Simulation summary

compound; symmetry; system; functional; remark; result
Cu2InAlO4 (copper indium aluminum oxide); P-3m1, #164; -; r2SCAN+D3(BJ)-ATM; doubtful; hole eff. mass (directional harmonic avg.) 3.375 m_e
CrOCl; -; free-standing 2D crystal; DFT-HSE06; -; valence band maximum below the vacuum level 7.72 eV